Simulation summary

We ran r2SCAN on a free-standing (100) nanofilm (thickness 0.66 nm) of CoSi in P2_13 (12 atomic layers, both faces Co/Si-terminated and cut 1.32 Å above the next Co/Si layer, 300 K, current along the more conductive in-plane <100> axis) (remark: not checked against measurements; magnetic here, unlike the bulk, perhaps spuriously; functionals differ widely on its moments) and found that its ballistic conductance per unit width is 2.73 G₀/nm, its ballistic conductance per unit cross-sectional area is 0.322 ×10¹⁵ S/m², its ballistic G/A as a fraction of the bulk value is 4.90, its (σ/τ)/(σ/τ)_bulk at equal constant τ is 7.69 and its percentage of ballistic conductance carried by majority-spin electrons is 53 %. We ran a mean-field microkinetic model on RPBE//rev-vdW-DF2 (worse than guessing on published processes) on thermal ALD of Al3Ti on Al-terminated Al3Ti(110) from Ti(N(CH3)2)3Cp, then Al(N(CH3)2)3, then H2 (doses: 10 Pa for 2 s then 100 Pa for 10 s then 100 Pa for 10 s, with 5 s purges) (remark: this model missed its lab check; the model has no sink for the precursor's carbon, so any that stays limits growth; saturation is unsure, as dense layers rebuild the surface; no growth of Al3Ti, with solid TiC favoured; that may be false, as this functional puts deposition too far uphill; not yet steady) and found that its net growth per cycle (GPC) of Al at 100 °C is -0.024 atoms/nm², its net growth per cycle (GPC) of Ti at 100 °C is 0.00 atoms/nm², its net growth per cycle (GPC) of Al at 200 °C is -0.089 atoms/nm² and its net growth per cycle (GPC) of Ti at 200 °C is -0.017 atoms/nm². We ran r2SCAN-D4//ωB97X-D3(BJ) on gaseous AlBrI2 (name: bromodiiodoaluminium) (remark: this method's mean absolute error is over its lab check's limit) and found that its vertical ionization energy is 9.28 eV. We ran optB88-vdW//rev-vdW-DF2 on Al(N(CH3)2)(C2H5)2* on Al-terminated Al3Ta(110) (remark: the same calculation in rev-vdW-DF2 missed its lab check on binding energies; some starts fell apart, so it may be short-lived) and found that its adsorption Gibbs free energy ΔG_ads(T, p) at T = 200 °C and p = 10 Pa, harmonic approximation is -0.53 eV, its adsorption Gibbs free energy ΔG_ads(T, p) at T = 300 °C and p = 10 Pa, harmonic approximation is -0.21 eV and its adsorption Gibbs free energy ΔG_ads(T, p) at T = 400 °C and p = 10 Pa, harmonic approximation is 0.11 eV. When an O atom (bonded to 1 Ga and 3 Zn; 3.18 Å from the defect) at an O vacancy (charge +2; the missing O was bonded to 1 Ga and 2 Zn; nearest metals Zn at 1.9 Å, Ga at 2.4 Å, Zn at 2.5 Å, Ga at 2.8 Å and Zn at 3.6 Å) in amorphous InGaZnO_x (In/Ga/Zn molar ratio 1/3/6) is calculated with r2SCAN (remark: not checked against measurements; a learned potential made the glass; without the cell's charged background, about 0.2 eV higher per unit of positive charge; with the core hole its sign may differ), the ΔEB(O 1s, initial state) with respect to the pristine-film O average is 0.33 eV and the initial-state ΔBE(O 1s) vs. the same atom without the defect is 0.04 eV. We ran HSE06-D3(BJ)//r2SCAN+rVV10 with a CCSD(T) cluster correction on the etch step (*Si)3Si• + HCl(g) → (*Si)3SiCl + H(g) (the dangling bond taking Cl from HCl) on H-Si(111) surface with each top Si atom singly terminated (1.15 nm² cell) (remark: this method missed its lab check on barriers; semilocal DFT tends to lower or remove radicals' barriers) and found that its activation barrier relative to the adsorbed reactants is 0.96 eV, its barrier height relative to the separated reactants is 0.84 eV and its reverse activation energy relative to the adsorbed products is 0.54 eV. We ran ωB97M-V//ωB97X-D3(BJ) on Cl-atom loss on electron ionization of gaseous W(CF3)Cl5 (products: W(CF3)Cl4⁺ + Cl + 2 e⁻) (remark: not checked against measurements) and found that its thermochemical onset at 0 K is 10.66 eV. When V_PtV_Al in AlPt in P2_13 is calculated with PBEsol (remark: the same calculation in r2SCAN missed its lab check on diffusion in compounds), the effective E_f of the defect in stoichiometric material at 300 °C is 3.08 eV.